Cd7STe6 in R3m (+1% biaxial strain in the (0001) plane) was studied in DFT (PBEsol), where its V/N equals 33.2 Å^3/atom. triclinic C₆H₁₆Al₂Cl₄N₂ in P1̄ (at 0.5 GPa) was studied in rVV10, where its lowest zone-centre optic mode frequency (negative when imaginary) equals 52.23 cm-1. monoclinic AsOF in P2₁ (+1% biaxial strain in the (010) plane, other dimensions held) was studied in HSE12, where its calculated E_g (direct) equals 6.071 eV. Within SevenNet-0 (machine-learned potential), tetragonal VBAsO in P4/nmm is found to have a V/N of 13.9 Å^3/atom. BaSn2O3 in C2/c was studied in vdW-DF-C09 (remark: doubtful), where its electron effective mass equals 0.63 mₑ. cubic CdSn₃S₄ in Pm3̄m (-2.4% biaxial strain in the (001) plane) was studied in DFT (PBEsol), where its V/N equals 21.6 Å^3/atom. Within rMS-RPBEl, tetragonal ordered Ta₀.₅Nb₀.₅Au₄Ag in P4/mmm is found to have a density of states N(E) averaged over approximately E_F ± 0.4 eV of 0.461 states/eV per atom. FrCu3S2 in P-3m1 was studied in WC, where its calculated E_g (direct) equals 1.599 eV.